DFT results

compound  case  method  remark  result
reaction SiF* → F* + Si* on Si-terminated NbSi2(10-12) precovered with 13.7 Si per nm²  slab cell with a surface area of 1.53 nm²  optB88-vdW//rev-vdW-DF2  not checked against measurements; the surface itself rearranges; the layer has a lower arrangement that the search missed  reaction energy E_rxn, non-interacting separate adsorbates -0.56 eV
bare Al(111)  reaction O2 → O* + O* (dissociative adsorption), 1.10 nm² cell  RPBE//r2SCAN+rVV10  not checked against measurements  energy change on going from the separated reactants to the product -7.39 eV; energy of the product at the best site found, relative to the separated reactants -8.05 eV
elementary step *Hf(NH3)I4 → *Hf(NH2)(HI)I3 on the Hf/N-terminated (100) surface of HfN  -  optB88-vdW//rev-vdW-DF2  this method puts whole depositions too far uphill  reaction energy E_rxn, non-interacting separate adsorbates 1.32 eV
*CHCHCHC → *CCHCHC + *H over Ir(100)  -  optB88-vdW//rev-vdW-DF2  not checked against measurements  reaction energy E_rxn, non-interacting separate adsorbates -0.15 eV